ωB97M-V/SMD//B3LYP-D4 run on oxidation of the Ge–H bond in the germanium cluster model GeH(GeH3)2-H by HO2⁻ in water, 1 further explicit water, etchant at 1 mol/L, one-step oxidation (remark: this method missed its lab check; probably too high, as this functional overestimates saddles with a long O-O bond; with so few waters the separated reactants lie too high, so the etchant seems too reactive; ωB97M-V's barriers for Ge and SiGe are far above those from measured etch rates) finished: ΔG‡ component at 25 °C from the electronic energy in vacuum = 32.3 kJ/mol, solvation contribution to the Gibbs free energy of activation (implicit solvent, 25 °C) = 57.1 kJ/mol, ΔZPE‡ at 25 °C = -4.4 kJ/mol, thermal enthalpy contribution to the Gibbs free energy of activation at 25 °C = 3.1 kJ/mol, −TΔ‡S (25 °C) = 40.7 kJ/mol
ωB97M-V/SMD//B3LYP-D4 run on the aqueous cleavage of the Si-N bond of Si(OH)3-NHSiF3 (a cluster model of silicon nitride) by HF2⁻, 3 further explicit waters, etchant at 1 mol/L, associative path (remark: this method missed its lab check; a lower path may exist; ωB97M-V's Si-N barriers are far below those from measured etch rates) finished: ΔG‡ component at 25 °C from the electronic energy in vacuum = -56.9 kJ/mol, solvation contribution to the Gibbs free energy of activation (implicit solvent, 25 °C) = 65.2 kJ/mol, ΔZPE‡ at 25 °C = 10.3 kJ/mol, thermal enthalpy contribution to the Gibbs free energy of activation at 25 °C = 0.8 kJ/mol, −TΔ‡S (25 °C) = 52.9 kJ/mol